| Formula | Symmetry | System | Theory | Result | measured |
|---|---|---|---|---|---|
| ordered In0.6Ga0.4As | I-4m2 | - | GGA-PBEsol | V/N 25.9 Å³ per atom | - |
| K2SrTa2O7 | I4/mmm | at 6 GPa | r²SCAN | (V − V0)/V0 -4.722 % | - |
| Tl3NbS4 | I-43m | - | GGA-PBEsol | computed bandgap 2.26 eV | band gap 2.58 eV |
| YPd2In | P63/mmc | at 9 GPa | r²SCAN | softest optical mode frequency at q = 0 (negative if unstable) 66.27 cm⁻¹ | - |
| MgHgZnCdTe4 | Cm | -2% biaxial strain in the (010) plane | GGA-PBEsol | softest optical mode frequency at q = 0 (negative if unstable) 22.60 cm⁻¹ | - |
| Lu2ZrN3 | P-3m1 | on the lattice of Y2ZrN3 | r²SCAN | computed bandgap 0.00 eV | - |
| Cd3Ga3Bi3SeS2 | Cm | - | r2SCAN+rVV10+SOC | ΔEf -0.36 eV per atom | - |
| CsK3GaI5 | P1 | - | GGA-PBEsol | ⟨ε∞⟩ 3.475; mean long-wavelength refractive index 1.864 | - |